Simulation summary

Task: estimate the HSE06-D3(BJ) result for the band of the rock of NH2 bonded to Si (6 modes per cell) on β-Si3N4(10-10) with surface densities of 4.5 nm⁻² for NH2 and 4.5 nm⁻² for NH (1.3 nm² surface cell) (remark: not checked against measurements).
Answer: infrared intensity (per cell, field normal to the surface) 2.8 km/mol

Task: estimate the DFT-PBEsol result for the band of the umbrella of SiH3 bonded to Si (2 modes per cell) at the reacting site after the step Si2H6(g) → SiH3* + SiH3* (at an adatom and the nearest rest atom (bare Si and bare Si)) on clean Si(111)-2×2 with adatoms (1.5 nm² surface cell) (remark: not checked against measurements; the product may have lower forms).
Answer: infrared intensity (per cell, field normal to the surface) 230 km/mol

Q: What does DFT-PBEsol give for the band of the O-H stretch of weakly hydrogen-bonded OH bonded to two Hf (one mode per cell) at the reacting site after the step O-H* + HfI4 → O-HfI3* + HI on hydroxylated monoclinic HfO2(-111) slab carrying 2.3 bridging and 2.3 terminal OH groups per square nanometer (1.3 nm² surface cell) (remark: not checked against measurements; the product may have lower forms)?
A: The infrared intensity (per cell, field normal to the surface) is 0.7 km/mol.

Q: What does DFT-PBEsol give for the band of the bend of CH bonded to two C and Hf (mixed with the bend of OH bonded to Si; the 5th highest in wavenumber of 6 such; 3 modes per cell) at the reacting site after the step O-Hf(C5H5)(NMe2)2* → O-HfH(C5H5)(NMe2)* + MeN=CH2 (earlier: HfCp(NMe2)3 binds at O-H and loses NMe2 as HNMe2) on α-cristobalite SiO2(101) with 4.9 single silanols per nm² (1.6 nm² cell) (remark: not checked against measurements; the product may have lower forms)?
A: The infrared intensity (per cell, field normal to the surface) is 67 km/mol.

Q: What does rev-vdW-DF2 give for the band of the scissor of CH2 bonded to C and S (one mode per cell) at the reacting site after the step EtSH → SEt* + H* (EtSH dissociates at a bond to H) on bare Mo(110) surface (1.1 nm² surface cell) (remark: not checked against measurements; the product may have lower forms)?
A: The infrared intensity (per cell, field normal to the surface) is 0.8 km/mol.

Task: estimate the DFT-PBEsol result for the band of the O-H stretch of hydrogen-bonded OH bonded to two Al (the 3rd highest in wavenumber of 3 such; one mode per cell) at the reacting site after the step O-H* + MoF6 → O-MoF5* + HF on hydroxylated α-Al2O3(0001), with 15.3 bridging OH per nm² (1.4 nm² cell) (remark: not checked against measurements; the product may have lower forms).
Answer: infrared intensity (per cell, field normal to the surface) 5.6 km/mol